Compound, Space group, Case, Method, Remark, Result
GaCdAsS, #29, temperature: 300, Boltzmann equation in r²SCAN, -, "directionally averaged lattice thermal conductivity κ_L at 300 K from the r2SCAN phonon BTE 8.38 W/m·K; minimum over directions of the r2SCAN lattice thermal conductivity (LTC) at 300 K 7.00 W/m·K; ratio of maximum to minimum directional lattice thermal conductivity at 300 K from the Boltzmann transport equation with the r2SCAN functional 1.21; average phonon linewidth-to-frequency ratio at 300 K from the Boltzmann transport equation with r2SCAN 1.00 %; relative coherence contribution to the lattice thermal conductivity at 300 K (BTE, r2SCAN) 1.00 %"
silicon monotelluride (SiTe), #160, temperature: 300, Boltzmann equation in r²SCAN+rVV10, without scattering by electrons, directionally averaged lattice thermal conductivity κ_L at 300 K from the r2SCAN phonon BTE 6.44 W/m·K; minimum principal component of κ_ph(300 K) from the BTE at the r²SCAN level 5.16 W/m·K; ratio of maximum to minimum directional lattice thermal conductivity at 300 K from the Boltzmann transport equation with the r2SCAN functional 1.37
magnesium germanium phosphide (MgGeP2), #122, -, Boltzmann equation in r²SCAN, -, "directionally averaged lattice thermal conductivity κ_L at 300 K from the r2SCAN phonon BTE 23.66 W/m·K; minimum principal component of κ_ph(300 K) from the BTE at the r²SCAN level 22.57 W/m·K; ratio of maximum to minimum directional lattice thermal conductivity at 300 K from the Boltzmann transport equation with the r2SCAN functional 1.15; average phonon linewidth-to-frequency ratio at 300 K from the Boltzmann transport equation with r2SCAN 0.67 %; relative coherence contribution to the lattice thermal conductivity at 300 K (BTE, r2SCAN) 0.93 %"
PbSb2Te4, #166, temperature: 300, Boltzmann equation in r²SCAN+rVV10, -, "directionally averaged lattice thermal conductivity κ_L at 300 K from the r2SCAN phonon BTE 1.06 W/m·K; minimum principal component of κ_ph(300 K) from the BTE at the r²SCAN level 0.56 W/m·K; ratio of maximum to minimum directional lattice thermal conductivity at 300 K from the Boltzmann transport equation with the r2SCAN functional 2.35; average phonon linewidth-to-frequency ratio at 300 K from the Boltzmann transport equation with r2SCAN 3.90 %; relative coherence contribution to the lattice thermal conductivity at 300 K (BTE, r2SCAN) 18.00 %"
Cd2SiS4, #121, -, Boltzmann equation in r²SCAN, -, "directionally averaged lattice thermal conductivity κ_L at 300 K from the r2SCAN phonon BTE 4.30 W/m·K; minimum principal component of κ_ph(300 K) from the BTE at the r²SCAN level 3.74 W/m·K; ratio of maximum to minimum directional lattice thermal conductivity at 300 K from the Boltzmann transport equation with the r2SCAN functional 1.45; average phonon linewidth-to-frequency ratio at 300 K from the Boltzmann transport equation with r2SCAN 1.86 %; relative coherence contribution to the lattice thermal conductivity at 300 K (BTE, r2SCAN) 1.57 %"
IrPSe4, #10, temperature: 300, Boltzmann equation in r²SCAN+rVV10, -, "directionally averaged lattice thermal conductivity κ_L at 300 K from the r2SCAN phonon BTE 15.66 W/m·K; κ_lat along the lowest-conductivity axis (T = 300 K, r2SCAN+rVV10) 2.015 W/m·K; ratio of maximum to minimum directional lattice thermal conductivity at 300 K from the Boltzmann transport equation with the r2SCAN functional 11.43; mean fractional phonon linewidth ⟨Γ/ω⟩ at T = 300 K from vdW-corrected r²SCAN 1.2 %; relative coherence contribution to the lattice thermal conductivity at 300 K (BTE, r2SCAN) 0.73 %"